Crystal, Case, Method, Remark, Reactive adsorption energy from the gas (negative if exothermic) [eV]
"HNMe2 adsorbed on GaAs(110), with one OH on each top Ga and one H on each top As", "coverage 0.74 per nm², reacted: C2H8N (with H from the surface, unbound)", RPBE-D3//r2SCAN+rVV10, "not checked against measurements; the surface is metastable, as it has a lower form; other products may be lower", -1.57
"NO adsorbed on Si(110), with one H on each top Si atom", "coverage 0.80 per nm², reacted: its N on 2 Si, inserted into a surface bond, and in the surface 1 Si-Si bond opened", HSE06-D3//r2SCAN+rVV10, not checked against measurements; other products may be lower, -0.62
"GaN(0001) with OH on three of every four top Ga atoms and H2O on the fourth, with adsorbed NF3", "coverage 0.95 per nm², reacted: split into NOF (with O from the surface, unbound) and 2 × F (on Ga), 2 F-N bonds opened", HSE06-D3//r2SCAN+rVV10, "not checked against measurements; the slab has an unscreened polarization field; the surface is metastable, as it has a lower form; other products may be lower", -3.77
"atomic N adsorbed on Ge(111), with one H on each top Ge atom", "coverage 0.80 per nm², reacted: NH (with H from the surface, on Ge)", ωB97M-V//r2SCAN+rVV10, not checked against measurements; other products may be lower, -3.37